Simulation summary

cubic scandium oxide, H_i–V_O complex, C1 geometry, q = +1 | RPBE at r2SCAN's lattice (remark: the H fills the vacancy) | average distance between the defect H atom and 4 neighboring Sc atoms 2.211 Å
a Ga vacancy near the interface of Si3N4 on the polar faces of Al0.25Ga0.75N, 5.8 Å into the Al0.25Ga0.75N from interface 1, the metal face, (0001), of Al0.25Ga0.75N against Si3N4, at a site bonded to 4 N | HSE (remark: one site in one model) | net magnetic moment (spin only) in charge state -2 1 μ_B | R_min(N-N) across the vacancy (charge -2) 3.44 Å | largest atomic Hirshfeld spin population, on N, charge state -2 0.75 μ_B
α-cristobalite SiO2(101) with a single-silanol density of 4.9 nm⁻², band of the C-C stretch of CH2 bonded to two C (mixed with the bend of CH bonded to two C and Ir; rock of CH2 bonded to two C; the 3rd highest in wavenumber of 4 such; one mode per cell) at the reacting site after the step O-H* + Ir(EtCp)(cod) → O-Ir(cod)* + EtCpH (cod = 1,5-cyclooctadiene), 1.6 nm² surface cell | GGA-PBEsol (remark: not checked against measurements; another conformer than in r2SCAN+rVV10; the product may have lower forms; rough, from few k-points) | in-plane IR intensity per cell (x + y) 7.1 km/mol
amorphous In-Ga-Zn oxide (In:Ga:Zn = 10:1:1), O atom (neighbours Ga at 1.86 Å (which has 4 O), In at 2.03 Å (5 O), In at 2.10 Å (6 O)), defect-free, quenched sample 7, 1 eV broadening, energy scale calibrated to ZnO's measured peak | r2SCAN with half a core hole (remark: not checked against measurements; a learned potential made the glass) | O K-edge absorption cross section at the 1st of 2 peaks 0.79 Mb | σ_peak (O K-edge, 2nd of 2 peaks) 1.38 Mb
Mo-doped Zn2SnO4 (P4122), 12.5% Mo_Zn, 3.1×10²¹ cm⁻³, supercell with periodic neutral dopants, first shell 6 O, lattice vectors of the undoped host (r2SCAN) | r²SCAN (remark: not checked against measurements) | spin-orbit-induced change in the band-filling energy E_F − E_c of the undoped host at equivalent rigid-band electron doping -0.001 eV
clean (0001) surface of β-Si3N4, Zr atom (bonded to 3 N and C, and to 3 N of the surface) of intact adsorbed ZrCp(NMe2)3, adsorption density 0.67 nm⁻² | r2SCAN ΔSCF on r2SCAN+rVV10 geometries (remark: not checked against measurements; the surface is metastable, as it has a lower form; partly dissociated, with a bond stretched by over 18%; less sure, as electrons probably drifted into a level that the hole pulls down; less sure for a transition metal in a compound) | Zr 3d5/2 core-level binding-energy shift relative to Zr bonded to 3 N and 5 C in gaseous ZrCp(NMe2)3 1.70 eV | final-state (screening) part of the Zr 3d5/2 shift (relative to Zr bonded to 3 N and 5 C in gaseous ZrCp(NMe2)3) -1.35 eV
α-arsenic triselenide, Cr_As, 4e site, 3-fold Se coordination, ⟨d⟩ = 2.42 Å | r2SCAN+rVV10 | Bader charge of the Cr atom in charge state 0 1.20 e | Bader charge of the Cr atom in charge state -1 1.09 e
reaction Mo((CH3)3CN)2Cl2* → Mo(CH3C(CH2)(CH3)N)((CH3)3CN)Cl2* + H* on Mo(110) precovered with 5.7 CH3 per nm², supercell area of 1.75 nm² | harmonic transition-state theory on RPBE//rev-vdW-DF2 (remark: a ligand has nearly left the adsorbed molecule; may be too fast, as any rise to the separated fragments isn't counted; the reactant is unbound in this method, so this means little) | 200 °C forward rate constant, log10(k/s⁻¹) 1.7 | 300 °C forward rate constant, log10(k/s⁻¹) 3.6 | 400 °C forward rate constant, log10(k/s⁻¹) 5.0
amorphous Al2O3 film on amorphous InGaZn4O7, O atom (bonded to 3 Al at 1.73 to 1.89 Å; 3.0 Å from the defect's centre; 3.8 Å into the amorphous Al2O3 from the interface) at an O vacancy with 2 N in place of 2 O beside it (charge +3; spin moment 1 μB; 0.8 Å into the amorphous Al2O3 from the interface) in a stack | HSE06 ΔSCF (remark: atoms' shifts narrowly missed their lab check; one small model of the interface; the mean of any spin-split line; includes a wider rearrangement of the stack; atoms move off their sites) | oxygen 1s binding energy minus its average over the interior of the amorphous Al2O3 lacking the defect 0.58 eV
a shorted capacitor of polar (Pca21) Hf0.5Zr0.5O2 (001) between Pt(111) electrodes, 8 cation planes thick, ordered alloy, fcc Pt strained to fit the film, abrupt single-domain model, polarization counted from cubic fluorite | r2SCAN+rVV10 (remark: not checked against measurements; the electrode is strained by up to 5.7%; an electrode reconstructed) | out-of-plane electric field in the film (negative when opposite to the polarization) 2.3 MV/cm
C2H6 adsorbed on bare wurtzite ZnO(10-10), coverage 0.75 per nm², intact | r2SCAN+rVV10 | Bader net charge on the adsorbed molecule or its fragments 0.03 e | change in vacuum level on adsorption -0.33 eV
[Mo(C6H4O2)(OH)2(H2O)2] in water, octahedral, triplet, ligand bound by 2 phenolic O; ligand, in any protonation state: catecholate | B3LYP-D4/C-PCM with 12 explicit outer waters | average molybdenum–phenolic O bond length 2.042 Å | average Mo–O(hydroxide) bond length 1.941 Å | average Mo–O_w bond distance 2.183 Å | total number of HBs donated to the outer solvating waters 6 | number of solute–outer water hydrogen bonds with the solute as acceptor 5